First-principles data

Crystal & Symmetry & System & Functional & Result \\
\hline
NbRh & P4/mmm, No. 123 & point defect $\mathrm{In_{Nb}}$, 6.25% In-doped & PBEsol & DOS near E$_{F}$ (about ±0.4 eV) 0.815 states/eV per atom \\
TaMn3Ni12 & P4/mmm & - & AM05 & DOS near E$_{F}$ (about ±0.4 eV) 0.950 states/eV per atom; spin polarisation of the electronic states near the Fermi level 22.59 %; largest on-site spin moment 3.245 μB \\